{"compound": "A15 V3Sb", "space_group": "#223", "system": "Sn on the Sb site (Sn_Sb), 1/8 substitution", "method": "DFT-PBEsol", "ΔE_sub [eV]": 0.57}
{"compound": "monoclinic ordered Hg0.4Zn0.6Te", "space_group": "#8", "method": "r²SCAN+rVV10+SOC", "remark": "doubtful: it includes the strain energy of another functional's geometry", "formation enthalpy [eV per atom]": -0.38}
{"compound": "monoclinic Ca3MgC6", "space_group": "#6", "method": "DFT-PBEsol", "atomic volume [Å^3/atom]": 15.4}
{"compound": "monoclinic ordered InP0.6As0.4(100)", "space_group": "#5", "system": "18.8 Å thick film", "method": "rSCAN", "ionization energy [eV]": 4.63}
{"compound": "Ag2CdGeTe4", "space_group": "I-4", "method": "DFT-PBEsol", "atomic volume [Å^3/atom]": 31.2}
{"compound": "tetragonal CsNiC2N2Br", "space_group": "#139", "method": "DFT (r2SCAN)", "Hill shear modulus [GPa]": 15.29, "Hill-averaged Young's modulus [GPa]": 40.06, "stiffness matrix element C11 [GPa]": 101.6, "stiffness matrix element C12 [GPa]": 64.45, "stiffness matrix element C13 [GPa]": 8.57, "stiffness matrix element C33 [GPa]": 31.23}
{"compound": "tetragonal Ti2PtSi2", "space_group": "#127", "system": "neutral B interstitial (B_i), 30-atom supercell, referenced to the pure elements", "method": "OFR2", "remark": "doubtful: it includes the strain energy of another functional's geometry", "defect formation enthalpy ΔH_f [eV]": 0.83}
{"compound": "hexagonal Hf3C2Sb", "space_group": "#194", "system": "neutral Hf self-interstitial (Hf_i), 36-site supercell", "method": "hybrid DFT (HSE06)", "near-Fermi-level density of states (DOS, window half-width ≈ 0.4 eV) [states/eV per atom]": 0.282}